Computed values

At the r²SCAN level, Ta3Si2 in P4/mbm shows a density of 12.76 g/cm3, a formation energy with respect to competing phases of 44 meV/atom, an E_coh of 7.21 eV per atom and a DOS at the Fermi level of 0.57 per eV per atom. According to r²SCAN, ZrPbTl2Se4 in C2/c has a density of 7.38 g/cm3, a formation energy with respect to competing phases of -9 meV/atom and an E_coh of 3.83 eV per atom. According to r²SCAN+U, alpha-copper(II) orthovanadate in P-1 has a density of 4.49 g/cm3 and a formation energy with respect to competing phases of 7 meV/atom. In the lab, it shows a density of 4.5 g/cm³ (mcbirneyite, calculated from X-ray cell). According to r²SCAN, Sc3IrSi3 in Pnma has a density of 5.73 g/cm3, a formation energy with respect to competing phases of -14 meV/atom, an E_coh of 5.78 eV per atom and a DOS at the Fermi level of 0.48 per eV per atom. According to r²SCAN+rVV10, SnCsS3 in P-1 has a density of 3.83 g/cm3, a formation energy with respect to competing phases of -13 meV/atom and an E_coh of 3.57 eV per atom. As measured, it has a density of 3.78 g/cm³ (triclinic, single crystal, X-ray density). According to r²SCAN+rVV10, CuPt-ordered Ga2AsP in R3m has a density of 4.79 g/cm3, a formation energy with respect to competing phases of 10 meV/atom and an E_coh of 3.64 eV per atom. At the r²SCAN+rVV10 level, Bi3La4Se in P2/c shows a density of 7.63 g/cm3, a formation energy with respect to competing phases of 14 meV/atom, an E_coh of 4.92 eV per atom and a DOS at the Fermi level of 0.33 per eV per atom. According to r²SCAN, FeTi in Pm-3m has a density of 6.79 g/cm3, a formation energy with respect to competing phases of -49 meV/atom, an E_coh of 4.90 eV per atom and a DOS at the Fermi level of 0.19 per eV per atom. When it is measured, the density is 6.5 g/cm³ (CsCl type). At the r²SCAN+U level, CoLa2CaO6 in P21/c shows a density of 6.10 g/cm3 and a formation energy with respect to competing phases of 36 meV/atom. According to r²SCAN, Cu2SiS3 in Cmc21 has a density of 3.99 g/cm3, a formation energy with respect to competing phases of 8 meV/atom and an E_coh of 4.10 eV per atom. Experimentally, it has a density of 3.81 g/cm³ (high-temperature form). According to vdW-DF3-opt2, ZrSb in Cmcm has a density of 7.57 g/cm3, a formation energy with respect to competing phases of 10 meV/atom and a DOS at the Fermi level of 0.71 per eV per atom. At the r²SCAN level, Zr4HfO in C2/c shows a density of 7.85 g/cm3, a formation energy with respect to competing phases of 24 meV/atom, an E_coh of 6.33 eV per atom and a DOS at the Fermi level of 0.49 per eV per atom. At the r²SCAN+rVV10 level, Hg5TeS4 in P3m1 shows a density of 7.66 g/cm3, a formation energy with respect to competing phases of 63 meV/atom, an E_coh of 2.02 eV per atom and a DOS at the Fermi level of 0.05 per eV per atom. At the r²SCAN level, GaCuHf in P63/mmc shows a density of 10.81 g/cm3, a formation energy with respect to competing phases of 44 meV/atom, an E_coh of 4.79 eV per atom and a DOS at the Fermi level of 0.63 per eV per atom. According to r²SCAN, NiLaBN in P4/nmm has a density of 7.12 g/cm3, a formation energy with respect to competing phases of 4 meV/atom, an E_coh of 5.93 eV per atom and a DOS at the Fermi level of 0.44 per eV per atom. According to r²SCAN, LiHoSe2 in R-3m has a density of 5.99 g/cm3 and a formation energy with respect to competing phases of -55 meV/atom.